First-principles data

cubic ReO3, uniaxial [001] strain of +1%; PBEsol; computed band gap: 0.0 eV; vs measured: unstrained ReO3 (Pm-3m): band gap 0 eV (metallic, no gap)
ordered Cs0.5Rb0.5 [P4/mmm, No. 123], biaxially strained by +1% in the (100) plane; PW91; computed band gap: 0.0 eV
ordered MgS0.5Te0.5 [P3m1, No. 156], biaxially strained by -2% in the (0001) plane; PBEsol; computed band gap: 1.4 eV
InGa2AlO6 [R3], -4.5% biaxial strain in the (0001) plane; PBE+D3; computed band gap: 3.0 eV
ordered In0.75Sc0.25N [P3m1, No. 156]; LDA; computed band gap: 0.5 eV
HfMoTi2O8 [P422, No. 89]; PBEsol; computed band gap: 0.0 eV
HfTa3N4 [R-3m, No. 166]; revPBE; computed band gap: 0.0 eV
SnO, two-dimensional structure, ε_biax = +1% in plane; vdW-DF-cx; computed band gap: 2.4 eV